Within r2SCAN, interstitial boron diffusion in alpha-calcium difluoride (path: the lowest for long-range travel, charge -1) (remark: a rival form or path lies close; the supercell may bias an open shell's anisotropy; not checked against measurements) is found to have a diffusion barrier at -1.5% volume change under isotropic (hydrostatic) strain of 1.077 eV, a diffusion barrier at +1.5% volume change under isotropic (hydrostatic) strain of 1.083 eV, an activation energy for migration in the most favorable orientation, (001) biaxial strain of -2% of 0.996 eV, an activation energy for migration in the most favorable orientation, (001) biaxial strain of +2% of 0.942 eV, a lowest migration barrier over all orientations with uniaxial stress along [110] giving -1% strain of 1.057 eV and a lowest migration barrier over all orientations with uniaxial stress along [110] giving +1% strain of 1.023 eV.
Within r2SCAN+rVV10, polar orthorhombic ZrO2 (space group 29) with a cation-site Ce fraction of 6.25% (clamped to the polar phase's (001) plane at +2% biaxial strain, in its own lowest orientation, one quasi-random Zr30Ce2O64 cell) (remark: not checked against measurements) is found to have a pseudocubic lattice parameter, shortest axis of 5.026 Å, an intermediate pseudo-cubic cell parameter of 5.189 Å and a largest of the three pseudocubic cell lengths of 5.394 Å.
Ga on Al's site next to N on O's site in α-Al2O3 (space group R-3c) (charge +3) was studied in r2SCAN (remark: such values missed their lab check, which had only other elements), where its initial-state Al 2p ΔBE referenced to the defect-free host (1 atom, distance to defect center 2.1 Å, algebraic minimum over 2 nonequivalent sites at that distance) equals 1.24 eV, its Al 2p BE(defective) − BE(pristine), initial state only, single atom, higher-valued of 2 kinds of site at 2.1 Å from the defect centre equals 1.52 eV, its initial-state Al 2p core-level binding energy shift relative to the pristine crystal for an atom 2.5 Å from the defect center equals 1.62 eV and its initial-state Al 2p core-level binding energy shift relative to the pristine crystal for an atom 3.8 Å from the defect center equals 1.49 eV.
Within r2SCAN ΔSCF on r2SCAN+rVV10 geometries, a C atom (in CH3; bonded to 3 H, and to Pt of the surface; one of 2 alike) of reacted InMe3 (split into CH3In (on Pt) and 2 × CH3 (on Pt)) on bare Pt(111) surface (coverage 0.94 per nm²) (remark: not checked against measurements; other products may be lower) is found to have a ΔBE(C 1s) vs. C bonded to 3 H and In in InMe3(g) (adsorbate-free surface work function added) of -0.54 eV, an initial-state part of the C 1s shift (relative to C bonded to 3 H and In in gaseous InMe3, after adding the adsorbate-free surface's work function) of 2.01 eV and a final-state (screening) part of the C 1s shift (relative to C bonded to 3 H and In in gaseous InMe3, after adding the adsorbate-free surface's work function) of -2.55 eV.
Within r2SCAN molecular dynamics, the recoil ejection of Ge from the surface of clean Si0.5Ge0.5(100)-p(2×2) surface with buckled dimers (kick along the outward normal to the Ge atom, which has 3 Ge-Si bonds to the surface and lies 0.05 Å below the highest atom, 1.22 nm² cell at 0 K, one trajectory after a recoil of 8.459 eV) is found to have an E⊥(Ge) at t = 115.92 fs of 1.31 eV, an E⊥(Ge) at t = 147.72 fs of 0.91 eV and an E⊥(Ge) at t = 179.51 fs of 0.76 eV.
the reaction HCOOH* → HCO* + OH* on Mo(110) precovered with 2.3 acac per nm² (1.75 nm² cell, acac: acetylacetonate) was studied in harmonic transition-state theory on optB88-vdW//rev-vdW-DF2 (remark: the same calculation in rev-vdW-DF2 missed its lab check on clean surfaces' barriers; the layer rearranges into a higher form than its reference, and a lower one may exist; the layer rearranges into a lower form than its reference; the layer has a lower arrangement that the search missed), where its base-10 logarithm of the per-site reverse rate constant in s⁻¹ at 300 °C and unit coverages equals -5.5.
Within r2SCAN, an N dangling bond + H, backed by two Si, near the interface of Si3N4 on polar GaN faces (3.3 Å into the amorphous Si3N4 from interface 1, the Ga face, (0001), of GaN against Si3N4) (remark: one site in one model; shallow levels aren't counted; a lower structure may be missing; a form with H as a separate proton is probably lower) is found to have a charge state stable throughout the band gap of GaN of 0.00 e.
Within r2SCAN, zinc impurity at the CSL Σ9 (114)[1-10] symmetric tilt boundary in fcc iridium (substituting on the most compressed Ir site, one solute atom per 1.25 nm²) (remark: this method missed its lab check) is found to have a segregation energy ΔE_seg from a bulk Ir substitutional site (negative if bound) of 0.03 eV.
Within LAK ΔSCF on r2SCAN geometries, a Ga atom (with a share of the trapped electrons; neighbours O at 1.87, 1.96 and 2.02 Å; nearest metal Ga at 2.53 Å; 5.79 Å from the defect) at interstitial H (charge -1; as a hydroxyl; nearest metals Ga at 2.5 Å, Ga at 2.5 Å, Ga at 2.7 Å, Ga at 2.9 Å and Ga at 3.1 Å) in Ga2O3 with an amorphous structure (remark: not checked against measurements; a learned potential made the glass; metals trap two of the electrons; without the cell's charged background, about 0.2 eV higher per unit of positive charge) is found to have a Ga 2p core-level binding energy shift relative to the Ga average in the defect-free film of -0.65 eV.
An O atom (bonded to 2 Ga and 1 Zn; to 1 In, 2 Ga and 1 Zn without the defect; 1.56 Å from the defect) at an O vacancy (charge +2; the missing O was bonded to 1 In, 2 Ga and 1 Zn; nearest metals In at 1.9 Å, Ga at 2.2 Å, Zn at 2.2 Å, Ga at 2.3 Å and Zn at 2.9 Å) in amorphous In-Ga-Zn oxide (In:Ga:Zn = 2:1:1) was studied in r2SCAN (remark: not checked against measurements; a learned potential made the glass; without the cell's charged background, about 0.2 eV higher per unit of positive charge; with the core hole its sign may differ), where its initial-state oxygen 1s core-electron binding energy minus its mean value in the film without defects equals 0.62 eV and its O 1s BE shift (initial state only, same atom, defective minus pristine) equals 0.57 eV.
Bi on Ag's site at the coherent twin boundary on (111) in Ag (space group Fm-3m) was studied in r2SCAN (VASP) (remark: not checked against measurements), where its E_seg at the site nearest the fault plane, negative for binding equals -0.028 eV.
the post-reactive complex in the gas-phase abstraction reaction of TaBr5 with GeH3 to give TaBr4 and GeH3Br (doublet) was studied in ωB97X-D3(BJ), where its ΔS with respect to the free reactants at 298 K and 1 bar equals -133.0 J/(mol K), its Hirshfeld group charge Q of the atoms originating from the first reactant equals -0.22 e and its total spin population on the atoms of the first reactant equals 0.99.
the splitting of surface-bound SiH2I2 into adsorbed SiHI2 and one hydrogen adatom on the silicon-terminated (112) face of tetragonal WSi2 precovered with 12.9 oxygen atoms per square nanometer (1.24 nm² cell) was studied in RPBE//rev-vdW-DF2 (remark: the surface itself rearranges; may include a further rebuilding of the surface; it binds differently on the clean surface), where its ETS(covered) − ETS(clean), both relative to the gas phase equals 1.21 eV.
Within r2SCAN, a Ga atom (bonded to 5 O; 3.37 Å from the defect) at an O vacancy (charge 0; the missing O was bonded to 1 Ga and 3 Zn; nearest metals Zn at 1.6 Å, Ga at 1.6 Å, Zn at 1.8 Å, Ga at 3.0 Å and Zn at 3.0 Å) in amorphous ternary oxide containing gallium and zinc in a mole ratio of 1 to 1 (remark: such values missed their lab check; a learned potential made the glass) is found to have a ⁷¹Ga C_Q of 10.9 MHz and a ηQ of 0.55.
An Al atom (bonded to 5 O at 1.80 to 2.01 Å; 3.2 Å from the defect's centre; 1.8 Å into the amorphous Al2O3 from the interface) at an O vacancy (charge +2; 2.1 Å into the amorphous Al2O3 from the interface) in a stack of amorphous Al2O3 on an amorphous In3GaZn2O8 substrate was studied in PBEsol ΔSCF on HSE06 geometries (remark: atoms' shifts narrowly missed their lab check; one small model of the interface; includes a wider rearrangement of the stack; atoms move off their sites; the frozen core made Al's shifts 12% off in test molecules), where its Al 2p binding energy shift relative to the average inside the defect-free amorphous Al2O3 equals 0.60 eV, its initial-state term of the Al 2p XPS chemical shift, measured from the mean peak position within the amorphous Al2O3 layer of the model without the defect equals 0.72 eV and its final-state term in ΔEB(Al 2p), taking the interior mean of the defect-free amorphous Al2O3 as zero equals -0.12 eV.
The point defect Ir_Mg in Mg3CdTe4 (space group P-43m, cubic) (an ordered alloy, in the growth that favours it most, with chemical potentials relative to the elements of 0 eV for Ir and -1.54 eV for Mg) was studied in r2SCAN+rVV10 with HSE06 band edges (remark: an unsure finite-size correction; not checked against measurements), where its defect formation energy ΔHD,q (q = +3, EF = EV) equals 1.69 eV.
Within rev-vdW-DF2, an adlayer of MoCp on Si-terminated Mo5Si3(110) (1.68 nm² cell) (remark: not checked against measurements; a forced packing, past saturation) is found to have a mean formation energy per adsorbate at 6.0 per nm², against Mo(s), CH4(g) and H2(g) of 6.54 eV.
The Cl_C–H_i complex in 4H-carborundum (on the hexagonal site of C, net spin 0 μB at charge 0 and 1 μB at charge -1) was studied in HISS (remark: depends on the cell's size; this method missed its lab check), where its (0/-1) level relative to the valence band maximum equals 3.38 eV and its (0/-1) level's depth below the conduction band minimum equals 0.30 eV.
Within PBEsol on HSE06 geometries, the Hf_Si–P_Si complex in low quartz (silicon(IV) oxide) (charge 0, spin 1/2, about C1 symmetry, nucleus: Si with 4 O at 1.61 to 1.62 Å, 3.04 Å from the atom with the most spin) (remark: this charge is never the stable one) is found to have a Voronoi spin population of the atom of 0.015 electrons.
An O atom (bonded to 4 In; 3.09 Å from the defect) at an O vacancy with one H 2.1 Å away (charge -1; as H on metal; the missing O was bonded to 3 In; the metals nearest to the vacant site are In at 1.6 Å, In at 1.8 Å, In at 2.1 Å, In at 3.6 Å and In at 3.8 Å) in In2O3 with an amorphous structure was studied in r2SCAN (remark: such values missed their lab check; a learned potential made the glass; it may ionize in a larger cell; metals trap two of the electrons, and in HSE06 such forms are almost never as stable as charge +1), where its oxygen-17 quadrupolar coupling C_Q equals -1.91 MHz and its ηQ equals 0.67.
Within HSE06+D3(BJ), an O dangling bond (backed by one Si) with added H near the interface of amorphous SiO2 on monolayer MoS2 (0.5 Å into the amorphous SiO2 from interface 1) (remark: one site in one model; a lower structure may be missing; this method missed its lab check) is found to have an energy of the passivation reaction with H2 molecules as the atom reservoir, Fermi level at the mid-gap of monolayer MoS2, exothermic < 0 of -2.63 eV.
The etch step *Ga + *AsH2 + HBr(g) → *Ga-Br + AsH3(g) (HBr turning AsH2 into AsH3; once the site has reacted with 2 HBr) on bare GaAs(110) (1.35 nm² cell) was studied in r2SCAN+rVV10 (remark: not checked against measurements; the barrier may be largely the molecule's release from another site), where its forward barrier from the adsorbed state equals 0.44 eV, its ΔETS vs. isolated reactants equals -0.24 eV and its energy barrier for the back reaction from the adsorbed product complex equals 0.95 eV.
Within a mean-field microkinetic model on optB88-vdW//rev-vdW-DF2 (worse than guessing on published processes), thermal ALD of NiSi on Ni/Si-terminated NiSi(010) (axes b < a < c) from Ni(tmeda)Cl2, then SiHCl3, then H2 (doses: 10 Pa for 2 s then 100 Pa for 10 s then 100 Pa for 10 s, with 5 s purges, tmeda: tetramethylethylenediamine) (remark: this model missed its lab check; growth from the precursor alone may be false; the model has no sink for the precursor's carbon, so any that stays limits growth; some by-products' volatility is assumed; saturation is unsure, as dense layers rebuild the surface; self-limited growth, off the film's composition) is found to have a net Ni GPC at 200 °C of 1.4 atoms/nm² and a net Si GPC at 200 °C of 0.54 atoms/nm².
one Ti atom adsorbed on the Cu(100) slab with an applied equibiaxial tensile strain of 3% was studied in r2SCAN+rVV10 (remark: not checked against measurements), where its Ea for hopping along the fast-diffusion direction equals 0.411 eV and its Ea for exchange with a surface atom equals 0.521 eV.
Within r2SCAN, a free-standing 0.75 nm thick (101) film of CuAl2 (space group I4/mcm) (12 atomic layers, both faces Al-terminated and cut 0.34 Å above the next Cu layer, with 4.3 O atoms/nm² adsorbed in an ordered layer on the top face, 300 K, current along [1-1-1], by projection on atomic spheres) is found to have a proportion of the total ballistic conductance G_bal in the oxygen adlayer of 4.1 %, a ballistic conductance projected onto layer 1 from the top (Al), normalised to the total of 6.2 %, a ballistic conductance projected onto layer 2 from the top (Cu), normalised to the total of 13.2 %, a ballistic conductance projected onto layer 3 from the top (Al), normalised to the total of 4.6 %, a ballistic conductance projected onto layer 4 from the top (Al), normalised to the total of 3.3 % and a ballistic conductance projected onto layer 5 from the top (Cu), normalised to the total of 14.1 %.
Within r2SCAN-D4//ωB97X-D3(BJ), the encounter complex in the gas-phase protolytic reaction of Ga(CH3)2F with HF yielding Ga(CH3)F2 and CH4 (singlet) (remark: not checked against measurements) is found to have a ΔH(298 K) relative to separated reactants of -55.7 kJ mol⁻¹.
Within r2SCAN molecular dynamics, the recoil ejection of Hf from the surface of initially bare monoclinic HfO2(-111), then modified (O replaced by 2 Cl: 3.1 per nm²) (kick along the outward normal to the Hf atom, which has 4 Hf-O and 2 Hf-Cl bonds to the surface and lies 2.33 Å below the highest atom, 1.31 nm² cell at 0 K) (remark: not checked against measurements; may be off, as the trajectory didn't conserve energy well) is found to have an outward translational energy of desorbed HfCl2O (estimated, 21.91 eV recoil) of 0.09 eV.
The etch step PF3(g) → F (on 1 In) + PF2 (on 1 P) (PF3 breaking its P-F bond) on InP(110) at zero adsorbate coverage (1.47 nm² cell) was studied in ωB97M-V//r2SCAN+rVV10 (remark: not checked against measurements; the saddle may be that of another motion), where its activation energy Ea, referenced to the adsorbed state equals 0.60 eV, its ΔETS (relative to the separated reactants) equals 0.19 eV, its transition-state energy relative to the final state, ETS − EFS equals 0.28 eV and its overall energy barrier (largest energy rise from any state to any later state) equals 0.60 eV.
A Ga atom (bonded to 4 O; 3.63 Å from the defect) at an O vacancy (charge +2; the missing O was bonded to 2 Ga and 2 Zn; nearest metals Zn at 2.1 Å, Ga at 2.5 Å, Zn at 2.5 Å, Ga at 3.3 Å and Ga at 3.3 Å) in amorphous In-Ga-Zn-O (In:Ga:Zn = 1:3:6) was studied in HSE06 on r2SCAN geometries (remark: such values missed their lab check; a learned potential made the glass; includes a lasting rearrangement of the glass), where its ⁷¹Ga C_Q equals -18.9 MHz.
AlH(CH3)2* on Al3Ta(110) (Al-terminated) with 5.7 I per nm² pre-adsorbed (1.4 nm² cell) was studied in rev-vdW-DF2 (remark: this method missed its lab check on clean surfaces; an adsorbed state may be short-lived), where its chemisorption or physisorption energy (negative if bound) equals -1.43 eV.
a shorted capacitor of polar (Pca21) Hf0.5Zr0.5O2 (001) between O-ended RuO2(100) electrodes (8 cation planes thick, ordered alloy, rutile RuO2 strained to fit the film, abrupt single-domain model, polarization counted from cubic fluorite, with 1/2 N added for each outermost cation at its top interface, at the top electrode) was studied in TASK on r2SCAN+rVV10 geometries (remark: the same calculation in r2SCAN+rVV10 missed its lab check; sensitive to spin; includes any change in the interface's bonding), where its ΔΦB for electrons (P away from electrode − P toward electrode) equals 0.05 eV.
Within harmonic transition-state theory on rev-vdW-DF2, Ta(CH3)NCl2(ads) → TaNCl2(ads) + CH3(ads) on ε-TaN(10-11) (N termination) (remark: this method missed its lab check on barriers; an earlier saddle may be higher) is found to have a lg(k_fwd/s⁻¹) at 200 °C of 7.5, a lg(k_fwd/s⁻¹) at 300 °C of 8.4, a lg(k_fwd/s⁻¹) at 400 °C of 9.0 and a base-10 logarithm of the per-site reverse rate constant in s⁻¹ at 300 °C and unit coverages of 3.8.